DFT results

amorphous Si3N4 with 4.3 NH2 and 4.3 NH per nm², carrying the product of N-H* + CoCp2 → N-Co(C5H5)* + CpH, reaction Co(C5H5)* + H2 → CoH* + CpH, surface cell area 1.16 nm² by rev-vdW-DF2//r²SCAN+rVV10 (remark: not checked against measurements; its edge-sharing tetrahedra may be unusually reactive; one patch of a glass that a learned potential made; the precursor's own reaction is doubtful; the reference surface relaxed to a lower form; the slab has a lower form) => saddle-point energy relative to the isolated reactants 0.37 eV, ΔE, separated reactants → adsorbed products 0.36 eV, overall energy change of reaction from isolated reactants to isolated products 1.48 eV, overall reaction energy, separated reactants to separated products (annealed surface) 1.80 eV, desorption energy E_des of the gas-phase product 1.12 eV
W(110) with a (2×1) array of threefold-coordinated O adatoms at a coverage of 0.5 ML, reaction Ru(tmm)(CO)3 → C7H5O3Ru* + H* (by C-H scission, on the surface's metal atoms; Ru(tmm)(CO)3 = tricarbonyl(trimethylenemethane)ruthenium), surface cell area 1.13 nm² by RPBE//r²SCAN+rVV10 (remark: r2SCAN+rVV10 missed its lab check on barriers; a structure isn't fully relaxed; the saddle may be that of another motion) => saddle-point energy relative to the isolated reactants 1.75 eV